DFT results

bare Cu(100), reaction Hf(NMe2)4 → C8H23HfN4* + H* (by C-H scission; Hf(NMe2)4 = tetrakis(dimethylamido)hafnium) at a full inhibitor layer of aniline (bound by aniline → C6H6N* + ½ H2; 3.9 per nm²), 1.01 nm² cell
functional: r2SCAN+rVV10
d(C–H) of the reacting pair at the TS: 1.70 Å
d(H–Cu) of the reacting pair at the TS: 1.66 Å
d(C–Cu) of the reacting pair at the TS: 3.33 Å